r²SCAN-D4/SMD//B3LYP-D4 predicts that HF-promoted aqueous Si–Cl hydrolysis in SiH2(SiH3)–Cl (a model cluster for Si after halogen etching) (3 additional explicit water molecules, 1 M etchant, associative mechanism) (remark: this method missed its lab check; rough, as its top isn't a saddle) has a Gibbs energy barrier at 25 °C (largest rise from the reactants or any minimum reached first) of 35.5 kJ/mol and a log10 of the Eyring rate per bond in s⁻¹ (25 °C, 1 mol/L of etchant) of 6.6.
r²SCAN with HSE06 band edges predicts that the As_i defect in B-Nb2O5 [#15] (remark: a lower state may be missing; the host's gap is unsure) has a transition level above valence band (+3/-1) of 3.52 eV and a transition level below conduction band (+3/-1) of 0.55 eV.
r²SCAN gives H in fcc Rh (at the Σ3 (111)[1-10] coherent twin STGB) (at interstitial sites, 1.33 atoms nm⁻² of solute) (remark: the solute's site lies off the boundary plane) a shortest H-Rh distance of 1.94 Å, a Bader charge of the H solute of -0.12 e and an expansion normal to the boundary, relative to the clean one of 0.02 Å.
optB88-vdW//rev-vdW-DF2 predicts that cleavage of chlorine from surface-bound SiCl2N(CH3)2, with SiClN(CH3)2 and Cl both staying adsorbed, on Mo3Si(110) terminated by silicon (remark: the same calculation in rev-vdW-DF2 missed its lab check) has an activation barrier from the adsorbed reactant of 0.38 eV.